formula	symmetry	case	functional	remark	result
hydroxylated m-HfO2(-111) surface with terminal OH, bridging OH and H2O coverages of 2.3, 2.3 and 2.3 nm⁻²	-	O atom (bonded to Mo) of intact adsorbed MoO2Cl2, coverage 0.76 per nm²	r2SCAN ΔSCF on r2SCAN+rVV10 geometries	not checked against measurements; a bond of the surface opens	core-level O 1s binding-energy shift (relative to O bonded to Mo in gaseous MoO2Cl2) -2.43 eV; initial-state part of the O 1s shift (relative to O bonded to Mo in gaseous MoO2Cl2) -0.82 eV; final-state (screening) part of the O 1s shift (relative to O bonded to Mo in gaseous MoO2Cl2) -1.61 eV
a-In2O3	-	O atom (of a hydroxyl; neighbours In at 2.15 Å (which has 5 O), In at 2.17 Å (5 O); H at 0.974 Å; 0.97 Å from the defect) at interstitial H (charge -1; as a hydroxyl; nearest metals In at 2.6 Å, In at 2.7 Å, In at 2.9 Å, In at 3.2 Å and In at 3.2 Å)	r2SCAN ΔSCF	a learned potential made the glass; metals trap two of the electrons, and in HSE06 such forms are almost never as stable as charge +1; includes a lasting rearrangement of the glass; without the cell's charged background, about 0.2 eV higher per unit of positive charge	core-level O 1s binding-energy shift (relative to its element's mean in the defect-free film) 1.09 eV
HfO4Zr	Pc, #7	Mg_Hf–Ta_Hf, polar orthorhombic phase, Hf and Zr in alternate (001) planes, charge -1, atom: O with 1 Ta at 1.87 Å, 1 Zr at 2.22 Å and 1 Mg at 2.28 Å, 1.9 Å from the defect	r2SCAN ΔSCF	such values missed their lab check	core-level O 1s binding-energy shift (relative to the same site in the perfect crystal) 0.11 eV; core-level O 1s binding-energy shift (relative to the mean over O's sites in the perfect crystal) -0.11 eV; initial-state part of the O 1s shift (relative to the same site in the perfect crystal) 0.26 eV; final-state (screening) part of the O 1s shift (relative to the same site in the perfect crystal) -0.15 eV
hydroxylated α-cristobalite SiO2(101) (single silanols, 4.9 OH/nm²)	-	O atom (in CoHO2; bonded to H and O) of the adsorbed product of the step O-Co(C5H5)* + H2O2 → O-Co(OOH)* + CpH (earlier: CoCp2 binds at O-H and loses Cp as CpH), coverage 0.61 per nm²	r2SCAN ΔSCF on r2SCAN+rVV10 geometries	not checked against measurements; the product may have lower forms	core-level O 1s binding-energy shift (relative to O bonded to H and O in gaseous H2O2) -2.51 eV; initial-state part of the O 1s shift (relative to O bonded to H and O in gaseous H2O2) -0.18 eV; final-state (screening) part of the O 1s shift (relative to O bonded to H and O in gaseous H2O2) -2.33 eV
a-HfO2 between two Ti3AlC(001) contacts	-	O atom (bonded to 4 Hf at 2.09 to 2.49 Å; 3.9 Å from the defect's centre; 4.2 Å into the amorphous HfO2 from the electrode's outer plane) at interstitial O (1.2 Å outside the electrode's outer plane) in a stack	r2SCAN ΔSCF	atoms' shifts narrowly missed their lab check; one small model of the interface; includes a wider rearrangement of the stack; the stack's own moments are left out	core-level O 1s binding-energy shift (relative to the same atom without the defect) 0.48 eV
HfO2 on Al2O3 (both amorphous)	-	O atom (bonded to 3 Al at 1.80 to 1.82 Å; 2.4 Å from the defect's centre; 3.9 Å into the amorphous Al2O3 from the other interface) at an O vacancy (charge 0; 5.1 Å into the amorphous Al2O3 from the interface) in a stack	PBEsol ΔSCF on HSE06 geometries	atoms' shifts narrowly missed their lab check; one small model of the interface	core-level O 1s binding-energy shift (relative to the same atom without the defect) 0.10 eV; initial-state part of the O 1s shift (relative to the same atom without the defect) 0.32 eV; final-state (screening) part of the O 1s shift (relative to the same atom without the defect) -0.22 eV
amorphous gallium zinc oxide with an atomic Ga:Zn ratio of 2:1	-	O atom (of a hydroxyl; neighbours Ga at 1.85 Å (which has 4 O), Ga at 1.90 Å (4 O); H at 0.996 Å; 1.0 Å from the defect) at interstitial H (charge -1; as a hydroxyl; nearest metals Ga at 2.4 Å, Ga at 2.4 Å, Ga at 2.6 Å, Ga at 2.9 Å and Ga at 3.0 Å)	HSE06 ΔSCF on r2SCAN geometries	a learned potential made the glass; metals trap two of the electrons; includes a lasting rearrangement of the glass; without the cell's charged background, about 0.2 eV higher per unit of positive charge	core-level O 1s binding-energy shift (relative to its element's mean in the defect-free film) 1.66 eV
amorphous indium gallium zinc oxide with an atomic ratio of In:Ga:Zn = 3:2:1	-	O atom (neighbours In at 2.04 Å (which has 6 O), In at 2.07 Å (5 O), In at 2.12 Å (6 O); 2.58 Å from the defect) at an O vacancy (charge 0; the missing O was bonded to 3 In and 1 Ga; nearest metals Ga at 1.6 Å, In at 2.0 Å, In at 2.6 Å, In at 2.6 Å and In at 3.6 Å)	HSE06 ΔSCF on r2SCAN geometries	not checked against measurements; a learned potential made the glass	core-level O 1s binding-energy shift (relative to its element's mean in the defect-free film) -0.22 eV
amorphous indium gallium zinc oxide with an atomic ratio of In:Ga:Zn = 2:3:1	-	O atom (neighbours In at 2.04 Å (which has 5 O), In at 2.10 Å (6 O), In at 2.34 Å (4 O); 1.99 Å from the defect) at an O vacancy holding one H (charge -1; as H on metal; the missing O was bonded to 3 In and 1 Ga; nearest metals Ga at 2.0 Å, In at 2.3 Å, In at 2.3 Å, In at 2.4 Å and Ga at 2.8 Å)	r2SCAN ΔSCF	not checked against measurements; a learned potential made the glass; it may ionize in a larger cell; metals trap two of the electrons, and in HSE06 such forms are almost never as stable as charge +1; includes a lasting rearrangement of the glass; without the cell's charged background, about 0.2 eV higher per unit of positive charge	core-level O 1s binding-energy shift (relative to its element's mean in the defect-free film) -1.21 eV
amorphous indium gallium zinc oxide with an atomic ratio of In:Ga:Zn = 1:1:2	-	O atom (neighbours Zn at 1.91 Å (which has 4 O), Zn at 2.05 Å (5 O), In at 2.16 Å (5 O), In at 2.42 Å (5 O); 2.99 Å from the defect) at an O vacancy holding two H (charge 0; as two H on metals; the missing O was bonded to 2 In and 2 Zn; nearest metals Zn at 1.8 Å, In at 2.2 Å, In at 2.4 Å, Zn at 2.6 Å and Ga at 3.3 Å)	HSE06 ΔSCF on r2SCAN geometries	not checked against measurements; a learned potential made the glass	core-level O 1s binding-energy shift (relative to its element's mean in the defect-free film) -0.69 eV
HfO2 on InGaZn4O7 (both amorphous)	-	O atom (bonded to 1 H at 0.98 Å, 2 Zn at 1.96 to 2.05 Å and 1 Hf at 2.31 Å; bonded to the added H; 0.8 Å into the amorphous InGaZn4O7 from the interface) at an O vacancy with added 2 H (charge +4; 0.5 Å into the amorphous InGaZn4O7 from the interface) in a stack	HSE06 ΔSCF	atoms' shifts narrowly missed their lab check; one small model of the interface; includes a wider rearrangement of the stack; an unsure alignment; atoms move off their sites; the passivant doesn't stay bonded at the defect; the defect has rebonded away from its first site	core-level O 1s binding-energy shift (relative to the same atom without the defect) 2.61 eV
SiO2 on GaN(1-100)	-	O atom (bonded to 1 Si at 1.60 Å and 1 Ga at 1.83 Å with an angle of 124°; 3.6 Å from the defect's centre; 0.7 Å into the amorphous SiO2 from the interface) at an N vacancy with added 2 H (charge +1; 0.3 Å into the amorphous SiO2 from the interface) in a stack	r2SCAN ΔSCF on HSE06 geometries	atoms' shifts narrowly missed their lab check; one small model of the interface; atoms move off their sites; a lower structure may be missing	core-level O 1s binding-energy shift (relative to the mean line inside the amorphous SiO2 without the defect) -0.85 eV
amorphous InGaZnO4 quenched at 3 K/ps	-	O atom (of a hydroxyl; neighbours Zn at 2.10 Å (which has 4 O), In at 2.17 Å (5 O), In at 2.65 Å (6 O); H at 0.974 Å; 0.97 Å from the defect) at interstitial H (charge +1; as a hydroxyl; nearest metals Ga at 2.4 Å, Zn at 2.5 Å, In at 2.6 Å, In at 3.1 Å and Zn at 3.1 Å)	r2SCAN ΔSCF	a learned potential made the glass; without the cell's charged background, about 0.2 eV higher per unit of positive charge	core-level O 1s binding-energy shift (relative to its element's mean in the defect-free film) 1.53 eV
clean W(110) surface	-	O atom (in C8H10O2Ru; bonded to C, and to W of the surface) of the adsorbed product of the step Ru(dmbd)(CO)3 → Ru(dmbd)(CO)2* + CO* (dmbd = 2,3-dimethylbutadiene), coverage 0.88 per nm²	RPBE ΔSCF on r2SCAN+rVV10 geometries	not checked against measurements; the product may have lower forms	core-level O 1s binding-energy shift (relative to O bonded to C in gaseous Ru(dmbd)(CO)3, after adding the adsorbate-free surface's work function) -3.59 eV
Al2O3 on In3GaZn2O8 (both amorphous)	-	O atom (bonded to 1 Al at 1.73 Å, 1 Zn at 1.94 Å and 1 In at 2.06 Å; 2.8 Å from the defect's centre; 0.2 Å into the amorphous In3GaZn2O8 from the interface) at an O vacancy with added H (charge +1; 0.8 Å into the amorphous In3GaZn2O8 from the interface) in a stack	r2SCAN ΔSCF on HSE06 geometries	atoms' shifts narrowly missed their lab check; one small model of the interface	core-level O 1s binding-energy shift (relative to the mean line inside the amorphous In3GaZn2O8 without the defect) 0.95 eV
α-Al2O3	-	Ga_Al–Hf_Al, charge +1, atom: O with 2 Al at 1.87 to 1.88 Å, 1 Ga at 2.11 Å and 1 Hf at 2.11 Å, 2.1 Å from the defect	r2SCAN ΔSCF	such values missed their lab check	core-level O 1s binding-energy shift (relative to the perfect crystal) 0.35 eV; initial-state part of the O 1s shift (relative to the perfect crystal) 0.73 eV; final-state (screening) part of the O 1s shift (relative to the perfect crystal) -0.38 eV